DFT results

amorphous Ga2O3 (a-Ga2O3), O atom (bonded to 3 Ga; 3.19 Å from the defect) at an O vacancy with one H 2.3 Å away (charge -1; as H on metal; the missing O was bonded to 3 Ga; the metals nearest to the vacant site are Ga at 1.0 Å, Ga at 1.7 Å, Ga at 3.0 Å, Ga at 3.5 Å and Ga at 3.6 Å)
functional: HSE06 on r2SCAN geometries
remark: such values missed their lab check; a learned potential made the glass; metals trap two of the electrons; includes a lasting rearrangement of the glass
¹⁷O C_Q: 6.22 MHz

a-InGaO (In:Ga = 2:1), O atom (bonded to 2 In and 2 Ga; 3.79 Å from the defect) at interstitial H (charge -1; as a hydroxyl; nearest metals Ga at 2.4 Å, In at 2.6 Å, Ga at 2.8 Å, In at 3.0 Å and In at 3.1 Å)
functional: LAK on r2SCAN geometries
remark: such values missed their lab check; a learned potential made the glass; metals trap two of the electrons, and in HSE06 such forms are almost never as stable as charge +1
¹⁷O C_Q: 3.78 MHz

a-InZnO (In:Zn = 1:2), O atom (bonded to 2 In and 2 Zn at 2.04 to 2.13 Å), defect-free, melt-quenched sample 6
functional: LAK on r2SCAN geometries
remark: such values missed their lab check; a learned potential made the glass; the sign means little, as η is near 1
¹⁷O C_Q: -1.82 MHz

a-InZnO (In:Zn = 1:3), O atom (bonded to 1 In and 3 Zn; 2.95 Å from the defect) at interstitial H (charge -1; as a hydroxyl; nearest metals Zn at 2.3 Å, Zn at 2.4 Å, Zn at 2.4 Å, In at 2.7 Å and Zn at 2.8 Å)
functional: r2SCAN
remark: such values missed their lab check; a learned potential made the glass; it may ionize in a larger cell; metals trap two of the electrons, and in HSE06 such forms are almost never as stable as charge +1; includes a lasting rearrangement of the glass; the sign means little, as η is near 1
¹⁷O C_Q: 2.67 MHz
asymmetry parameter of the nuclear quadrupole interaction: 0.98

a-InZnO (In:Zn = 1:5), O atom (bonded to 4 Zn; 2.60 Å from the defect) at interstitial H (charge -1; as H on metal; nearest metals Zn at 1.7 Å, Zn at 1.7 Å, Zn at 1.7 Å, Zn at 3.3 Å and Zn at 3.4 Å)
functional: r2SCAN
remark: such values missed their lab check; a learned potential made the glass; usually not the lowest form at this charge
¹⁷O C_Q: 2.67 MHz
asymmetry parameter of the nuclear quadrupole interaction: 0.59

a-GaZnO (Ga:Zn = 5:1), O atom (bonded to 2 Ga and 1 Zn; 3.22 Å from the defect) at an O vacancy (charge +2; the missing O was bonded to 2 Ga and 2 Zn; nearest metals Ga at 2.2 Å, Ga at 2.4 Å, Zn at 2.5 Å, Zn at 2.8 Å and Ga at 3.4 Å)
functional: LAK on r2SCAN geometries
remark: such values missed their lab check; a learned potential made the glass
¹⁷O C_Q: 4.44 MHz

a-InZnO (In:Zn = 5:1), O atom (bonded to 3 In and 1 Zn; 3.08 Å from the defect) at an O vacancy holding two H (charge 0; as two H on metals; the missing O was bonded to 3 In; nearest metals In at 1.8 Å, In at 2.2 Å, In at 2.3 Å, In at 3.1 Å and In at 3.3 Å)
functional: r2SCAN
remark: such values missed their lab check; a learned potential made the glass; includes a lasting rearrangement of the glass
¹⁷O C_Q: 1.43 MHz
asymmetry parameter of the nuclear quadrupole interaction: 0.84

a-GaZnO (Ga:Zn = 1:2), O atom (bonded to 1 Ga and 3 Zn; 3.37 Å from the defect) at an O vacancy holding two H (charge +2; as one H on metal and a hydroxyl; the missing O was bonded to 2 Ga and 1 Zn; nearest metals Ga at 1.9 Å, Ga at 1.9 Å, Ga at 2.9 Å, Zn at 3.0 Å and Zn at 3.3 Å)
functional: r2SCAN
remark: such values missed their lab check; a learned potential made the glass
¹⁷O C_Q: -2.25 MHz
asymmetry parameter of the nuclear quadrupole interaction: 0.72